DFT results

titanium carbide (Fm$\bar{3}$m, #225), Ni$_\text{i}$ diffusion / optB86b-vdW on r²SCAN geometries (remark: not checked against measurements) / migration energy for three-dimensional diffusion: 1.42 eV / solution energy at the highest saddle point, relative to bulk Ni: 6.46 eV
Hf5 P7 Pd9 (Amm2, #38), after r2SCAN structural relaxation, unit cell with a < c < b / LAK / product of bulk resistivity and electron mean free path for current along a, with constant mean free path: 42.6 ×10⁻¹⁶ Ω m² / ρ₀λ product along b (constant mean free path approximation): 100 ×10⁻¹⁶ Ω m² / product of bulk resistivity and electron mean free path for current along c, with constant mean free path: 43.9 ×10⁻¹⁶ Ω m² / product of bulk resistivity and electron mean free path ρ$_{0λ}$ (constant λ, conductivity averaged over directions): 53.3 ×10⁻¹⁶ Ω m²
SiH$_2$F surface species on a Mo$_3$Si(110) slab with silicon termination / rev-vdW-DF2 / shortest adsorbate-to-substrate Si–Mo bond distance: 2.52 Å / shortest Si(adsorbate)–Si(surface) bond length: 2.73 Å / shortest adsorbate-to-substrate H–Mo bond distance: 1.83 Å / length of the F–Si bond in the adsorbed state: 1.64 Å / longest Si-H bond length in the adsorbate: 1.71 Å
rock-salt ScBi (Fm-3m) / RPBE + Boltzmann transport with electron-phonon scattering (remark: the same calculation in r2SCAN missed its lab check; without dispersion, so weakly bound layers or chains may lie too far apart) / intrinsic (phonon-limited) resistivity ρ at 295 K: 21.9 uOhm cm / carrier mean free path of the electrons at 295 K, as the ρλ product over the electron-phonon resistivity: 21.5 nm
wurtzite AlN with Ca on 25% of the cation sites and Zr on 25% of the cation sites, stress-free, one quasi-random Al24Ca12Zr12N48 cell, lowest unconstrained path found for polarization reversal in 48 formula units / r²SCAN+rVV10 / transition-state cell volume normalised by the number of cation sites: 25.96 Å³ / c/a at the transition state: 1.423 / calculated E$_g$ (at the transition state): 1.52 eV
otherwise hydrogen-terminated Si(111) surface, band of the Si-H stretch of SiH bonded to three Si (one mode per cell) at the reacting site after the step PH3(g) → PH2* + H* (at two neighbouring top atoms (bare Si and bare Si)), in-plane cell area of 1.2 nm² / rev-vdW-DF2 (remark: not checked against measurements; the product may have lower forms) / infrared intensity per cell for polarization perpendicular to the surface: 11 km/mol
D022 Al3Ta (I4/mmm), r2SCAN structure / PBEsol + Boltzmann transport with a constant mean free path (remark: not checked against measurements) / orbital magnetoresistance with the field perpendicular to the current (three-axis average, field × mean free path = 100 T nm): 2.7 % / orbital magnetoresistance with the field perpendicular to the current (three-axis average, field × mean free path = 1000 T nm): 86 % / longitudinal orbital magnetoresistance Δρ/ρ at Bℓ = 100 T nm, averaged over three axes: 0.77 % / longitudinal orbital magnetoresistance Δρ/ρ at Bℓ = 1000 T nm, averaged over three axes: 9.1 %
gas-phase reaction InF3 + H2S → InF2(SH) + HF / transition-state theory on CCSD(T)//PBE0-D3(BJ) (remark: not checked against measurements; the reactants first form a complex; the barrier from the reactants' complex may be much higher) / log10 of the pseudo-first-order rate constant in s⁻¹ at 100 Pa of co-reactant and 400 °C: 6.6
amorphous In-Ga-Zn oxide (In:Ga:Zn = 3:1:2), O atom (bonded to 1 In, 1 Ga and 2 Zn; 2.83 Å from the defect) at interstitial H (charge +1; as a hydroxyl; nearest metals Zn at 2.3 Å, Zn at 2.3 Å, Zn at 2.5 Å, In at 2.6 Å and In at 2.7 Å) / HSE06 on r²SCAN geometries (remark: such values missed their lab check; a learned potential made the glass) / ¹⁷O NMR quadrupolar coupling parameter C_Q: -3.54 MHz
amorphous In-Ga-Zn oxide (In:Ga:Zn = 1:3:6), O vacancy (charge +1; the missing O was bonded to 1 In, 2 Ga and 1 Zn; nearest metals Ga at 1.7 Å, Zn at 1.9 Å, In at 2.5 Å, Ga at 2.7 Å and Ga at 3.0 Å) / HSE06 on r²SCAN geometries (remark: not checked against measurements; a learned potential made the glass; it may ionize in a larger cell; this form is never the stable one in HSE06) / rms width of the whole ESR spectrum from In, Ga and H hyperfine coupling: 60.5 mT / standard deviation of the complete electron paramagnetic resonance line shape from hyperfine coupling to all indium, gallium and hydrogen nuclei but the single largest contributor: 23.5 mT / PR_spin (fraction of cell, ≈150 atoms): 0.105
clean Ir(111), reaction SiH3* → SiH2* + H* (further dissociation; following SiH4 → SiH3* + H*; the grafted Si is bonded to three Ir of the surface), A = 1.02 nm² per surface cell / r²SCAN+rVV10 (remark: not checked against measurements; a ligand had already left the adsorbed group, unlike in the equation; the starting fragment isn't quite the equation's) / energy of reaction: -0.75 eV / ΔE$_{rxn}$, product at the best site found: -0.82 eV
Pca2₁ HfO$_2$ with 6.25% Sc on cation sites, compensated by vacancies on 1.56% of O sites, (111) film, 0% biaxial strain, one Hf$_{30}$Sc$_2$O$_{63}$ SQS / DFT (r2SCAN) (remark: not checked against measurements) / a-axis length: 5.236 Å / cell length b: 5.026 Å / c: 5.078 Å
amorphous TiO$_2$ surface with an OH density of 4.1 nm⁻², reaction Ru(tmm)(CO)3 → Ru(tmm)(CO)2* + CO (Ru(tmm)(CO)3 = tricarbonyl(trimethylenemethane)ruthenium) at a full inhibitor layer of acetic acid (bound by AcOH + OH* → C2H3O2* + H2O; 4.1 per nm²), less one molecule per cell,, A = 1.46 nm² per cell / ωB97M-V//r²SCAN+rVV10 (remark: not checked against measurements; from a constrained structure, not a true saddle; its electronic state is in doubt; one patch of a glass that a learned potential made) / energy of the transition state with respect to the separated reactants: 0.98 eV / activation energy from the adsorbed state: 1.81 eV
H-terminated Si$_{0.5}$Ge$_{0.5}$(100)-(2×1) (one H per dimer atom), C atom (in C2H2F3O2; bonded to H, 2 O and C) of reacted CF3COOH (turned into C2H2F3O2 (with H from the slab, on Si)), surface coverage 0.82 nm⁻² / PBEsol ΔSCF on r²SCAN+rVV10 geometries (remark: not checked against measurements; one random arrangement of the alloy; other products may be lower) / ΔE$_B$(C 1s) relative to C coordinated by 2 O and one C in CF$_3$COOH gas: -3.17 eV
gaseous CuCl(NMe3), name: chloro(trimethylamine)copper / ωB97M-V//ωB97X-D3(BJ) (remark: not checked against measurements; the double hybrid and the other functionals disagree) / vertical IE: 8.62 eV / adiabatic ionisation potential (AIP): 8.52 eV
gas-phase ion-pair formation e⁻ + BH3(NHMe2) → BH2(NHMe2)⁺ + H⁻ + e⁻ / r²SCAN-D4//ωB97X-D3(BJ) (remark: not checked against measurements) / thermochemical onset at 0 K: 8.91 eV
reaction NH* + O* → OH* + N* on Al/Ir-terminated IrAl(110) / rev-vdW-DF2 (remark: this method missed its lab check) / E$_a$ relative to separately adsorbed reactants: 1.58 eV
CH$_3$C(CH)N* → CH$_2$C(CH)N* + H* on Mo(111) / r²SCAN+rVV10//rev-vdW-DF2 (remark: the same calculation in rev-vdW-DF2 missed its lab check) / intrinsic activation energy of the surface step, from the adsorbed reactant: 0.99 eV
the aqueous cleavage of the Ga-As bond of Ga(OH)2(H2O)-AsH2 (a cluster model of GaAs) by H3PO4, 6 further explicit waters, etchant at 1 mol/L, a path on which the metal first binds the new group / LC-ωPBE-D3(BJ)/SMD//B3LYP-D4 (remark: this method missed its lab check; in ωB97M-V/SMD it lies below a neighboring minimum, so is no barrier from that side; the vibrations don't confirm a saddle; includes the metal's uptake of water; the metal may hold too few waters) / TS3 free energy vs. free reactants (Ga-As bond rupture, 25 °C): -23.9 kJ/mol
4H-silicon carbide (P6$_3$mc, #186), F$_\text{i}$-v$_\text{Si}$, 4H polytype, charge -1, spin 1, on the hexagonal site of Si, about Cs symmetry, nucleus: C with 4 Si at 1.87 to 1.90 Å, 2.93 Å from the atom with the most spin / DD-PBE0 on HSE06 geometries / isotropic HFCC for ¹³C: 6.65 MHz / anisotropic ¹³C HFC A$_{aniso}$ (A∥ = A$_{iso}$ + 2A_aniso): 1.27 MHz / ∫(ρ↑ − ρ↓) dV over the atom's Voronoi cell: 0.023 electrons
isolated neutral B–Mo atom pair, lowest electronic state found, relative to the separated-atom limit / scalar-relativistic MP2 (remark: not checked against measurements) / interaction energy at a separation of 0.9 Å: 56.64 eV / interaction energy at a separation of 1 Å: 32.88 eV / interaction energy at a separation of 1.1 Å: 18.73 eV / interaction energy at a separation of 1.2 Å: 10.16 eV / interaction energy at a separation of 1.3 Å: 4.501 eV / interaction energy at a separation of 1.4 Å: 1.076 eV
clean Ru(0001), reaction HfCp(NMe2)3 → C11H22HfN3* + H* (by C-H scission; HfCp(NMe2)3 = (cyclopentadienyl)tris(dimethylamido)hafnium) at a full inhibitor layer of acetylacetone (enol) (bound by Hacac → C5H7O2* + ½ H2; 2.5 per nm²), less one molecule per cell,, A = 1.57 nm² per cell / optB88-vdW//r²SCAN+rVV10 (remark: not checked against measurements) / energy of the transition state with respect to the separated reactants: -0.50 eV / activation energy from the adsorbed state: 0.75 eV / E$_{TS}$(inhibited) − E$_{TS}$(uninhibited), each at its best site: 1.68 eV / ΔE, separated reactants → adsorbed products: -0.86 eV
an antiparallel bilayer of WS2 in AbA CbC stacking, sites lettered from the bottom, anions in capitals / RPA@PBEsol on r²SCAN+rVV10 geometries (remark: not checked against measurements; sensitive to the layer spacing, which this method didn't relax) / relative energy with respect to AbA BaB stacking: 16.02 meV per unit cell
a-InGaZnO$_4$ (cooling rate 270 K/ps), O atom (bonded to 1 In and 3 Zn; to 1 In and 2 Zn without the defect; 2.60 Å from the defect) at interstitial H (charge -1; as a hydroxyl; nearest metals Ga at 2.5 Å, In at 2.7 Å, Zn at 3.0 Å, In at 3.4 Å and In at 3.5 Å) / DFT (r2SCAN) (remark: not checked against measurements; a learned potential made the glass; it may ionize in a larger cell; metals trap two of the electrons, and in HSE06 such forms are almost never as stable as charge +1; without the cell's charged background, about 0.2 eV higher per unit of positive charge; with the core hole its sign may differ) / initial-state O 1s core-level shift (CLS) from the mean O binding energy in the defect-free film: -0.02 eV / O 1s binding energy shift in the initial-state approximation, relative to the same atom without the defect: -0.04 eV